Simulation summary

Crystal; Symmetry; Method; Result
IrPdGe; P4/nmm, no. 129; PET-MAD-S 1.6 (machine-learned potential); "stiffness matrix element C44 24.79 GPa; Poisson's ratio ν_H in the Hill approximation 0.377; aggregate compressional wave velocity V_P 4.187 km/s; isotropic aggregate V_S 1.858 km/s; Debye characteristic temperature from elastic data 249.3 K"
HfMoFe4; P6_3mc, no. 186; PET-OMat-S (machine-learned potential); "stiffness matrix element C44 52.08 GPa; maximum zone-centre vibrational frequency of the computational cell 341.3 cm⁻¹"
Hf5C2N3; I4/mmm, no. 139; PET-MAD-S 1.6 (machine-learned potential); stiffness matrix element C44 131.9 GPa
VW2Ta3C6; P-6; PET-OMAD-S (machine-learned potential); "stiffness matrix element C44 146.0 GPa; maximum zone-centre vibrational frequency of the computational cell 806.7 cm⁻¹; Poisson's ratio ν_H in the Hill approximation 0.287; aggregate compressional wave velocity V_P 5.992 km/s; isotropic aggregate V_S 3.276 km/s; Debye characteristic temperature from elastic data 486.6 K"
InAlS3; R32, no. 155; PET-MAD-S 1.6+D3(BJ) (machine-learned potential); "stiffness matrix element C44 37.30 GPa; maximum zone-centre vibrational frequency of the computational cell 384.0 cm⁻¹; Poisson's ratio ν_H in the Hill approximation 0.313; aggregate compressional wave velocity V_P 6.061 km/s; isotropic aggregate V_S 3.163 km/s; Debye characteristic temperature from elastic data 392.0 K"
ordered In0.5Ga0.5AlO3; R3, no. 146; SevenNet-l3i5 (machine-learned potential); "stiffness matrix element C44 87.44 GPa; Poisson's ratio ν_H in the Hill approximation 0.282; aggregate compressional wave velocity V_P 7.647 km/s; isotropic aggregate V_S 4.216 km/s; Debye characteristic temperature from elastic data 649.0 K"
ordered In0.2Ga0.4Al0.4As; R3m, no. 160; PET-OMat-S+D3(BJ) (machine-learned potential); "stiffness matrix element C44 31.15 GPa; Poisson's ratio ν_H in the Hill approximation 0.272; empirical Vickers hardness estimate 5.314 GPa"
Nb2W2Mo; I4/mmm, no. 139; SevenNet-0 (machine-learned potential); "stiffness matrix element C44 26.23 GPa; Poisson's ratio ν_H in the Hill approximation 0.435"
TaMoC2; P-6m2, no. 187; SevenNet-l3i5 (machine-learned potential); stiffness matrix element C44 137.4 GPa
NbSiC2; P3m1, no. 156; PET-OMat-S (machine-learned potential); "stiffness matrix element C44 21.02 GPa; Poisson's ratio ν_H in the Hill approximation 0.358; aggregate compressional wave velocity V_P 7.389 km/s; isotropic aggregate V_S 3.477 km/s; Debye characteristic temperature from elastic data 502.7 K"
Ni2AuSn; Fm-3m, no. 225; DFT-PBE; stiffness matrix element C44 63.19 GPa
CoNiCu; P3m1, no. 156; PET-OMat-S (machine-learned potential); stiffness matrix element C44 62.55 GPa
CuPt-ordered In0.5Ga0.5P; -; DFT-PBE; "stiffness matrix element C44 34.44 GPa; Poisson's ratio ν_H in the Hill approximation 0.256; aggregate compressional wave velocity V_P 5.198 km/s; isotropic aggregate V_S 2.976 km/s; Debye characteristic temperature from elastic data 342.9 K"
InGaAlAs3; P3m1, no. 156; PET-OMat-S (machine-learned potential); "stiffness matrix element C44 29.12 GPa; Poisson's ratio ν_H in the Hill approximation 0.258; empirical Vickers hardness estimate 4.927 GPa"
Sc4InN5; I4/m; PET-OMAD-S (machine-learned potential); "stiffness matrix element C44 143.0 GPa; Poisson's ratio ν_H in the Hill approximation 0.222; aggregate compressional wave velocity V_P 8.419 km/s; isotropic aggregate V_S 5.034 km/s; Debye characteristic temperature from elastic data 736.5 K"
ordered Hf0.5Zr1.5NbN3; P-6m2, no. 187; MACE-MPA-0 (machine-learned potential); "stiffness matrix element C44 140.6 GPa; Poisson's ratio ν_H in the Hill approximation 0.270"